{"compound": "gas-phase dissociation guan⁺ (rearranged) → (CH3)2CHNCNCH(CH3)2 + NMe2⁺ (rearranged)", "system": "parent molecule: the neutral radical of the N,N'-diisopropyl-2-dimethylamidoguanidinato ligand", "method": "ωB97M-V//ωB97X-D3(BJ)", "remark": "not checked against measurements", "0 K dissociation energy [eV]": 1.10}
{"compound": "B substituting for Si at the Σ3 (112)[1-10] symmetric tilt grain boundary in diamond-cubic Si", "system": "charge 0, one solute atom per 1.45 nm²", "method": "GGA-PBEsol", "remark": "not checked against measurements; its zero is rough, as the thin grains aren't like the bulk; a carrier is delocalized, so it depends on the cell's size", "E_seg,min (from a bulk Si substitutional site, negative if bound) [eV]": -0.16}
{"compound": "bare Al(111)", "system": "O atom (bonded to C, and to Al of the surface) of intact adsorbed HCOOH, coverage 0.91 per nm²", "method": "RPBE ΔSCF on r2SCAN+rVV10 geometries", "remark": "not checked against measurements", "O 1s binding energy shift relative to O bonded to C in gas-phase HCOOH (work function of the adsorbate-free surface added) [eV]": -3.74}
{"compound": "hydroxylated w-ZnO(0001) with a bridging OH coverage of 5.6 nm⁻²", "system": "surface Zn atom (bonded to 3 O, and to O of the adsorbate; 1.3 Å below the adsorbate-free surface's top heavy atom; one of 2 alike) beside the adsorbed product of the step OH* + tBuOH → OtBu* + H2O, θ = 0.92 nm⁻²", "method": "r2SCAN ΔSCF on r2SCAN+rVV10 geometries", "remark": "the slab has an unscreened polarization field; the slab's own field lowers the top's lines by roughly 0.2 eV against the substrate's; the product may have lower forms", "Zn 2p3/2 CLS relative to the substrate component [eV]": 0.24, "Zn 2p3/2 CLS in the initial-state approximation, relative to the substrate peak [eV]": 0.17}
{"compound": "vacancy-compensated K-doped Hf0.5Zr0.5O2 in the antipolar Pbca structure, 6.25% K on cation sites, 4.69% V_O on O sites", "system": "zero pressure, one Hf15Zr15K2O61 SQS", "method": "r2SCAN+rVV10", "O effective coordination number": 3.3, "average bond distance of O to its bonded neighbors [angstrom]": 2.129}
{"compound": "4H-SiC", "space_group": "P63mc", "system": "Ga on Si's site next to P on Si's site, 4H polytype, charge 0, Cs symmetry, atom: the defect's P, with 4 C as neighbours", "method": "r²SCAN", "Einstein frequency along the stiffest axis (all other atoms fixed) [cm⁻¹]": 538, "middle principal Einstein frequency of the atom with the rest of the lattice held fixed [cm⁻¹]": 514, "single-atom vibrational frequency in the softest direction with all other atoms frozen [cm⁻¹]": 510}
{"compound": "amorphous oxide of In and Ga in the atomic ratio 2:1", "system": "Ga atom (bonded to 5 O; 3.84 Å from the defect) at an O vacancy (charge +2; the missing O was bonded to 3 In and 1 Ga; nearest metals Ga at 1.8 Å, In at 2.1 Å, In at 2.1 Å, In at 2.6 Å and Ga at 3.8 Å)", "method": "r²SCAN", "remark": "such values missed their lab check; a learned potential made the glass; includes a lasting rearrangement of the glass", "⁷¹Ga quadrupolar coupling constant C_Q [MHz]": 13.8, "electric-field-gradient (EFG) asymmetry η": 0.67}
{"compound": "Al(CH3)3 adsorbed on Al-terminated RuAl(100) precovered with 3.1 (Cp) per nm²", "system": "1.61 nm² cell", "method": "RPBE//rev-vdW-DF2", "remark": "the same calculation in rev-vdW-DF2 missed its lab check on clean surfaces; the clean surface's cell may differ in width; it binds differently on the clean surface", "adsorption energy relative to that on the clean surface (positive = destabilized) [eV]": 0.67}
{"compound": "the reaction Al(CH3)Cl2* → Al(CH3)Cl* + Cl* on Al/Cu-terminated η2-CuAl(001) (axes b < c < a)", "method": "r2SCAN+rVV10//rev-vdW-DF2", "remark": "this method puts whole depositions too far uphill", "reaction energy with each species adsorbed separately [eV]": 0.39}
{"compound": "monoclinic hafnium oxide", "space_group": "P21/c, no. 14", "system": "niobium at the hafnium position neighboring scandium at the hafnium position (Nb_Hf–Sc_Hf), charge -1, spin 1/2, about C1 symmetry, nucleus: Hf with 7 O at 2.05 to 2.25 Å, 3.4 Å from the atom with the most spin", "method": "DD-PBE0 on HSE06 geometries", "site spin magnetisation (Voronoi-cell integration) [electrons]": 0.006}
{"compound": "gaseous HfMeF", "system": "name: fluoro(methyl)hafnium", "method": "binary-encounter-Bethe (BEB) theory on G0W0 levels//ωB97X-D3(BJ)", "remark": "not checked against measurements; the spin-orbit correction may lower a closed shell slightly too much", "Maxwellian electron-impact ionization rate coefficient at T_e = 2 eV [m³/s]": 1.3e-15, "Maxwellian electron-impact ionization rate coefficient at T_e = 3 eV [m³/s]": 6.1e-15, "Maxwellian electron-impact ionization rate coefficient at T_e = 5 eV [m³/s]": 2.5e-14, "Maxwellian electron-impact ionization rate coefficient at T_e = 10 eV [m³/s]": 9.2e-14}
{"compound": "a-In2O3", "system": "In atom (with a share of the trapped electrons; neighbours O at 2.12, 2.13 and 2.14 Å; nearest metal In at 2.88 Å; 1.76 Å from the defect) at an O vacancy (charge 0; the missing O was bonded to 3 In; nearest metals In at 1.8 Å, In at 2.0 Å, In at 2.6 Å, In at 3.5 Å and In at 3.8 Å)", "method": "r²SCAN", "remark": "such values missed their lab check, which had only other elements; a learned potential made the glass; the structure isn't a minimum in HSE06", "C_Q(¹¹⁵In) [MHz]": -207, "electric-field-gradient (EFG) asymmetry η": 0.41}